First-principles data

PBEsol predicts that CaZnO2 (R-3m) (R-3m order with 38% unlike pairs) has an energy relative to the R-3m order with 25% unlike pairs of -6.030 meV/atom.